At the r2SCAN level, a Zn atom (neighbours O at 1.85, 1.87 and 2.00 Å; nearest metal Ga at 3.04 Å; 2.22 Å from the defect) at an O vacancy (charge +2; the missing O was bonded to 1 In, 1 Ga and 2 Zn; nearest metals Zn at 2.2 Å, In at 2.5 Å, Ga at 2.7 Å, Zn at 3.0 Å and In at 3.5 Å) in amorphous InGaZnO4 (cooled at 3 K/ps) (remark: not checked against measurements; a learned potential made the glass; includes a lasting rearrangement of the glass; without the cell's charged background, about 0.2 eV higher per unit of positive charge; with the core hole its sign may differ) shows an initial-state Zn 1s core-level shift (CLS) from the mean Zn binding energy in the defect-free film of 1.14 eV and a defect-induced initial-state shift in the Zn 1s binding energy of the same atom of 1.16 eV.